DFT (r2SCAN) run on PdAuAg (C2) finished: density of states N(E) averaged over approximately EF ± 0.2 eV = 0.294 states/eV per atom